Calculated properties

The (112̄0) surface of trigonal indium gallium arsenide (In₂GaAs₃) (#156) (6.4 Å slab) was studied in LDA, where its γ_surf equals 0.7 J m-2.

Within MACE-MPA-0 (machine-learned potential), the (11-20) surface of Ba2N (R-3m) (3.9 Å film) is found to have a γ_surf of 0.1 J m-2.